an extra Ta atom in hydrogenated amorphous silicon carbonitride (SiCN:H) with 39% H, charge +3, mean over cells' lowest sites | r2SCAN (remark: this method missed its lab check; the glass is a bond-switching model; an electronic state is unsure) | nearest-neighbor distance of Ta: 1.86 Å
MgO [Fm-3m], F on O's site next to N on O's site, charge +1, spin 1/2, about C2 symmetry, nucleus: Mg with 4 O at 2.02 to 2.10 Å, 1 N at 2.10 Å and 1 F at 2.25 Å, 2.1 Å from the atom with the most spin, mean of 2 alike | r2SCAN on HSE06 geometries | Voronoi spin population of the atom: -0.002 electrons
amorphous SiBCN network in which 8% of the atoms are hydrogen (simulation cell Si28B24N54C8H10), reaction B-C + CH3OH → B-OCH3 + H-C of one molecule with one B-C bond, one typical bond, r(B–C) = 1.6 Å, CN(attacked B) = 2 N + 1 C, CN(leaving C) = 4 B, θ at C = 108°, 118°, 119° relative to the bond | r2SCAN+rVV10 (remark: the glass is a bond-switching model; this glass's gap and easiest reactions may be those of defects) | calculated zone-center band gap of the bare supercell before adding the molecule: 2.25 eV | calculated band gap Eg of the simulation cell (Γ point, pre-reactive complex): 2.26 eV | calculated Γ-point band gap of the cell at the transition state: 2.23 eV | calculated zone-centre energy gap of the cell at the product geometry: 2.26 eV
hydroxylated hexagonal La2O3(0001) surface with 10.0 OH/nm², band of the antisymmetric La-O stretch of O bonded to Hf and three La (mixed with the Hf-O stretch of OH bonded to Hf and two La; skeletal bend at La bonded to eight O; one mode per cell) at the reacting site before the step O-HfCl3* + H2O → O-HfCl2(OH)* + HCl (earlier: HfCl4 binds at O-H and loses Cl as HCl), A_cell = 1.2 nm² | PBEsol (remark: such values missed their lab check in r2SCAN+rVV10; one of several forms of this termination) | harmonic vibrational wavenumber ν̃: 409 cm-1
SiC [F-43m], Ga on Si's site at the C core of the 90° Shockley partial, Burgers vector 1/6⟨112⟩, line along ⟨110⟩, glide plane (111), core structure: glide set, with the double-period reconstruction, one defect per 12.3 Å of line | dielectric-dependent r2SCAN hybrid on r2SCAN geometries (remark: the same calculation in r2SCAN missed its lab check in Si) | defect–dislocation binding energy for q = -1, positive for attraction: 0.55 eV
polar orthorhombic (Pca21) Hf0.5Zr0.5O2 with Y on 12.5% of the cation sites and F on 6.25% of the anion sites, zero stress, single Hf14Zr14Y4O60F4 SQS, single domain, axis 1 ∥ long axis, axis 3 ∥ P (fluorite reference) | r2SCAN (remark: not checked against measurements) | piezoelectric stress coefficient e33: -1.21 C m⁻² | piezoelectric stress coefficient e31: -1.61 C m⁻² | piezoelectric stress coefficient e32: -1.39 C m⁻² | piezoelectric stress coefficient e15: -0.26 C m⁻² | piezoelectric stress coefficient e24: 0.61 C m⁻²
a-InGaO (In:Ga = 2:1), O atom (neighbours Ga at 1.97 Å (which has 6 O), In at 2.06 Å (5 O), In at 2.22 Å (6 O), Ga at 2.30 Å (5 O); 2.05 Å from the defect) at an O vacancy (charge +2; the missing O was bonded to 2 In and 1 Ga; nearest metals In at 2.2 Å, In at 2.2 Å, Ga at 2.9 Å, In at 3.1 Å and Ga at 3.2 Å) | HSE06 ΔSCF on r2SCAN geometries (remark: not checked against measurements; a learned potential made the glass; without the cell's charged background, about 0.2 eV higher per unit of positive charge) | oxygen 1s core-level binding energy minus its mean value in the film without defects: -0.03 eV
wurtzite AlN [P63mc], Sc on Al's site next to Si on Al's site, charge 0, spin 1/2, about C1 symmetry, nucleus: Sc with 4 N at 2.05 to 2.13 Å, part of the defect and with the most spin | PBEsol on HSE06 geometries (remark: transition-metal guests' couplings missed their lab check; the orbital term is left out, and may be large) | a_iso(⁴⁵Sc): 68.1 MHz | (A∥ − a_iso)/2 for the ⁴⁵Sc nucleus: 28.6 MHz